Crystal & Symmetry & System & Functional & Remark & Result \\
\hline
the aqueous oxidation of the Si-Ge bond of Si(GeH3)(OH)2-GeH3 (a cluster model of SiGe) by ClO⁻ & - & 3 further explicit waters, etchant at 1 mol/L, multistep oxidation & ωB97M-V/SMD//B3LYP-D4 & this method missed its lab check; the change with temperature is unreliable; ωB97M-V's barriers for Ge and SiGe are far above those from measured etch rates & Gibbs energy barrier at 80 °C (largest rise from the reactants or any minimum reached first) 51.4 kJ/mol; log10 of the Eyring rate per bond in s⁻¹ (80 °C, 1 mol/L of etchant) 5.3 \\
half-monolayer (2×1) phase of O in triply coordinated sites on Mo(110) & - & O atom (bonded to C) of intact adsorbed tricarbonyl(2,3-dimethylbutadiene)ruthenium, at a coverage of 0.89/nm² & PBEsol ΔSCF on r2SCAN+rVV10 geometries & not checked against measurements; at best metastable, as a reacted form is lower & core-level O 1s binding-energy shift (relative to O bonded to C in gaseous Ru(dmbd)(CO)3, after adding the adsorbate-free surface's work function) -1.20 eV \\
gas-phase dissociation GeCl2(OMe) → GeCl(OMe) + Cl & - & - & B2GP-PLYP-D3(BJ)//ωB97X-D3(BJ) & not checked against measurements & bond dissociation energy at 0 K 1.80 eV \\
acetone adsorbed on α-cristobalite SiO2(101) with 2.4 OSiMe3 and 2.4 OH per nm² & - & coverage 0.61 per nm², reacted: C4H9O (with CH3 from the surface, on Si) & ωB97M-V//r2SCAN+rVV10 & not checked against measurements; one of several forms of this termination; other products may be lower & reactive adsorption energy from the gas (negative if exothermic) -1.87 eV \\
rutile-based superlattice of TiO$_2$ and SiO$_2$ layered parallel to the (101) plane & - & P21 structure, 1/1 cation layers per period, no external stress, axes as in undistorted rutile & LDA & not checked against measurements & lattice constant a 4.292 Å; lattice constant b 4.349 Å; lattice constant c 2.846 Å; volume per formula unit 26.56 Å³; largest deviation of a cell angle from 90° 0.8 degrees \\
freestanding (100)-oriented cubic Fm-3m ZrO$_2$ thin film with a thickness of 8 cation layers & - & bare surfaces, constrained to its original symmetry & r2SCAN on r2SCAN+rVV10 geometries & not checked against measurements & energy of the crystal that it was cut from relative to the bulk monoclinic (P21/c) phase 167.6 meV per cation \\
dimerized Si(100)-(2×1), θ(H) = 1 ML, one H on every dimer atom & - & reaction Si-H* + InMe3 → Si-InMe2* + CH4 (ligand exchange on a hydrogen-ended surface), surface cell area 1.18 nm² & transition-state theory on ωB97M-V//r2SCAN+rVV10 with a CCSD(T) cluster correction & not checked against measurements & log10 of the rate of crossing the barrier in s⁻¹ (from the gas at 1 Torr, per free site, 100 °C) -11.1; log10 of the rate of crossing the barrier in s⁻¹ (from the gas at 1 Torr, per free site, 200 °C) -8.8; log10 of the rate of crossing the barrier in s⁻¹ (from the gas at 1 Torr, per free site, 300 °C) -7.2; log10 of the rate of crossing the barrier in s⁻¹ (from the gas at 1 Torr, per free site, 400 °C) -6.1; log10 of the rate constant of crossing the barrier in s⁻¹ (from the adsorbed state, 100 °C) -5.2; log10 of the rate constant of crossing the barrier in s⁻¹ (from the adsorbed state, 200 °C) -1.5 \\
Mo on Al's site in a stack of amorphous Al2O3 between Mo(110) electrodes & - & site 2.3 Å from the electrode's outer plane (interface 1), 4 O neighbours, 8.9×10¹³ /cm² & HSE06 & one site in one model; the defect moves or rebonds away from this site; includes another atom's leaving its site; includes a wider rearrangement of the stack; only its sign was checked against measurements & shift of the electron barrier (positive if the effective work function rises) -0.12 eV \\
amorphous 5:1:6 indium-gallium-zinc oxide & - & O atom (bonded to 2 In and 2 Zn; 2.74 Å from the defect) at interstitial H (charge -1; as a hydroxyl; nearest metals Zn at 2.5 Å, In at 2.6 Å, In at 2.6 Å, Ga at 2.7 Å and Zn at 2.9 Å) & LAK on r2SCAN geometries & such values missed their lab check; a learned potential made the glass; it may ionize in a larger cell; metals trap two of the electrons, and in HSE06 such forms are almost never as stable as charge +1 & quadrupole coupling C_Q of ¹⁷O 2.98 MHz \\
HfO$_2$ (Pca2₁) doped with Si at 6.25% of the cation sublattice & - & (111)-oriented film at +2% epitaxial strain, biaxial, one Hf$_{30}$Si$_2$O$_{64}$ special quasirandom structure, uniform switching in which polar layers become spacers and vice versa & LDA & not checked against measurements; the polar phase is strongly distorted & energy of the reversed state relative to the start, with the dopants left in place -0.1 meV per formula unit; spontaneous polarization (half the charge switched along c) 35.7 μC/cm² \\
NBN(ads) on Ir(211) & - & - & optB88-vdW//rev-vdW-DF2 & the same calculation in rev-vdW-DF2 missed its lab check & formation energy (against NH3(g), BH3(g) and H2(g)) -0.64 eV \\
gas-phase reaction Sn(OEt)4 + HF → SnF(OEt)3 + EtOH & - & - & transition-state theory on r2SCAN-D4//PBE0-D3(BJ) & not checked against measurements; the saddle lies below the separated products; the reactants first form a complex; the barrier from the reactants' complex may be much higher & log10 of the rate per molecule in s⁻¹ under 100 Pa of the co-reactant (300 °C) 6.7; log10 of the rate per molecule in s⁻¹ under 100 Pa of the co-reactant (400 °C) 6.1 \\
β-Si3N4(0001) with 6.0 NH2 and 6.0 NH per nm² & - & C atom (bonded to 3 H and C; one of 8 alike) of intact adsorbed Ti(OiPr)4, coverage 0.67 per nm² & HSE06 ΔSCF on r2SCAN+rVV10 geometries & not checked against measurements & core-level C 1s binding-energy shift (relative to C bonded to 3 H and C in gaseous Ti(OiPr)4) -1.25 eV \\
monoclinic As2Se3 & P21/c & Sb on As's site, on the 4e site with 3 Se neighbours at a mean 2.43 Å & HSE06 & - & distance from the Sb atom to its nearest neighbour, Se (charge 0) 2.56 Å; displacement of the Sb atom from the lattice site (charge 0) 0.15 Å \\
amorphous 4:2:3 indium-gallium-zinc oxide & - & O atom (bonded to 2 In and 1 Ga at 1.87 to 2.07 Å), undefected host, quenched structure no. 6 & r2SCAN & such values missed their lab check; a learned potential made the glass & quadrupole coupling C_Q of ¹⁷O 5.93 MHz; field-gradient asymmetry η 0.29 \\
reactant complex of the gas-phase abstraction Ru(PhEt)(chd) + OH → Ru(cyclo[CH2CHCHCHCHCH])(PhEt) + H2O & - & doublet; PhEt: ethylbenzene, chd: 1,3-cyclohexadiene & PW6B95-D3(BJ)//ωB97X-D3(BJ) & not checked against measurements & enthalpy at 298 K relative to the separated reactants -141.8 kJ/mol \\
amorphous In-Ga-O with In:Ga = 1:5 & - & In atom (bonded to 6 O at 2.06 to 2.54 Å), undefected host, quenched structure no. 1 & r2SCAN with semicore states & such values missed their lab check, which had only other elements; a learned potential made the glass & quadrupole coupling C_Q of ¹¹⁵In -265 MHz \\
amorphous 2:2:1 indium-gallium-zinc oxide & - & O atom (bonded to 2 In, 1 Ga and 1 Zn; 3.22 Å from the defect) at interstitial H (charge -1; as a hydroxyl; nearest metals Ga at 2.4 Å, In at 2.4 Å, Zn at 2.5 Å, Zn at 2.7 Å and In at 3.1 Å) & r2SCAN & not checked against measurements; a learned potential made the glass; metals trap two of the electrons, and in HSE06 such forms are almost never as stable as charge +1; includes a lasting rearrangement of the glass; without the cell's charged background, about 0.2 eV higher per unit of positive charge; with the core hole its sign may differ & initial-state O 1s binding-energy shift (relative to its element's mean in the defect-free film) -0.18 eV; initial-state O 1s binding-energy shift (relative to the same atom without the defect) -0.05 eV \\
low-density a-InGaZnO$_4$ (ρ = 4.75 g/cm³) & - & In atom (bonded to 5 O at 2.06 to 2.40 Å), undefected host, quenched structure no. 5 & r2SCAN with semicore states & such values missed their lab check, which had only other elements; a learned potential made the glass & quadrupole coupling C_Q of ¹¹⁵In 179 MHz \\
SnS monolayer (SnS structure type) & - & in a form with the polar displacement along the diagonal, on its own relaxed lattice & r2SCAN+rVV10 & not checked against measurements & energy relative to the polar form 26.57 meV per 4-atom cell \\
breakup of the free negative ion NiBr$_2$⁻ into NiBr⁻ and Br fragments & - & - & ωB97M-V//ωB97X-D3(BJ) & not checked against measurements; a ground state's spin is unsure & dissociation energy at 0 K 4.80 eV \\
gaseous Y(MeCp)3 & - & name: tris(methylcyclopentadienyl)yttrium & ωB97M-V//ωB97X-D3(BJ) & not checked against measurements; more diffuse functions might bind the anion more & adiabatic electron affinity 0.19 eV; anion vertical detachment energy 0.17 eV \\
alpha-TeO$_2$ & #92 & point defect Mg$_{\mathrm{Te}}$ & r2SCAN with HSE06 band edges & the host's gap may be too narrow; the carriers probably lie mostly on the host's atoms & transition level above valence band (0/-2) 1.12 eV; transition level below conduction band (0/-2) 3.04 eV \\
gas-phase dissociation Ir(iPr-amd)(CO)⁻ → Ir(CO) + iPr-amd⁻ & - & iPr-amd: N,N'-diisopropylacetamidinato & ωB97M-V//ωB97X-D3(BJ) & not checked against measurements & dissociation energy at 0 K 2.89 eV \\
gas-phase dissociation Ge(OH)(OtBu)⁺ → Ge(OH)⁺ + OtBu & - & - & ωB97M-V//ωB97X-D3(BJ) & not checked against measurements & dissociation energy at 0 K 1.76 eV \\
fluorite CaF$_2$ & - & point defect Mg$_{\mathrm{i}}$ & DD-RSH-CAM & a lower state may be missing; the guest may have taken a host atom's site; the carriers may be the host's own; the host's gap may be too wide; this method missed its lab check & transition level above valence band (+2/0) 11.00 eV; transition level below conduction band (+2/0) 2.34 eV \\
amorphous 10:1:1 indium-gallium-zinc oxide & - & H atom (neighbours In at 1.85 Å (which has 4 O), In at 2.08 Å (5 O); nearest O at 2.56 and 2.76 Å) at an O vacancy holding one H (charge +1; as H on metal; the missing O was bonded to 4 In; nearest metals In at 2.0 Å, In at 2.3 Å, In at 2.6 Å, In at 2.7 Å and Ga at 3.4 Å) & LAK on r2SCAN geometries & such values missed their lab check, which had only other elements; a learned potential made the glass & quadrupole coupling C_Q of ²H 0.053 MHz; field-gradient asymmetry η 0.17 \\
gaseous V(OH) & - & name: hydroxovanadium & r2SCAN-D4//ωB97X-D3(BJ) & the triplet is spin-contaminated, so the true gap may differ much & electronic energy of the triplet relative to the quintet 0.80 eV \\
aqueous cleavage of the Hf-N bond of Hf(NH2)3-NHHf(NH2)3 (a cluster model of a nitrogen-rich nitride of Hf) by F⁻ & - & microsolvated by 3 extra waters, 1 mol/L etchant, metal binds the entering ligand first & ωB97M-V/SMD//B3LYP-D4 & this method missed its lab check; the change with temperature is unreliable; the metal has fewer neighbors than in many solids, so may react far more easily than its film; the metal may hold too few waters; ωB97M-V's barriers on metals are below measured ones; forms with a further bridge, which can be much lower, were left out & Gibbs energy barrier at 80 °C (largest rise from the reactants or any minimum reached first) 34.7 kJ/mol; log10 of the Eyring rate per bond in s⁻¹ (80 °C, 1 mol/L of etchant) 7.7 \\
beta-Ga$_2$O$_3$ & #12 & point defect Na$_{\mathrm{Ga}}$, charge -1, spin 1/2, on the Ga site with 6 O at a mean 2.00 Å, about C1 symmetry, nucleus: O with 2 Ga at 1.90 to 2.05 Å and 1 Na at 2.28 Å, with the most spin & r2SCAN on HSE06 geometries & - & quadrupole coupling eQVzz/h of ¹⁷O -12.1 MHz; net spin on the atom (in its Voronoi cell) 0.775 electrons \\
amorphous Ga-Zn-O with Ga:Zn = 1:5 & - & H atom (neighbours Zn at 1.77 Å (which has 4 O), Zn at 1.83 Å (3 O); nearest O at 2.49 and 2.50 Å) with the most spin in its sphere at interstitial H (charge 0; as H on metal; nearest metals Zn at 1.8 Å, Zn at 1.8 Å, Zn at 2.6 Å, Zn at 2.7 Å and Zn at 3.1 Å) & LAK on r2SCAN geometries & a learned potential made the glass; the structure isn't a minimum in HSE06; this form is never the stable one in HSE06 & isotropic ¹H hyperfine coupling 605 MHz; principal ¹H hyperfine value (smallest in size) 603 MHz; principal ¹H hyperfine value (middle in size) 605 MHz; principal ¹H hyperfine value (largest in size) 607 MHz \\
gaseous GeH2(SiH3) & - & name: dihydrido(silyl)germanium & binary-encounter-Bethe (BEB) theory on Hartree-Fock orbitals with an ωB97M-V threshold & not checked against measurements & peak total electron-impact ionization cross section 9.08 Å²; electron energy at the peak of the ionization cross section 56 eV \\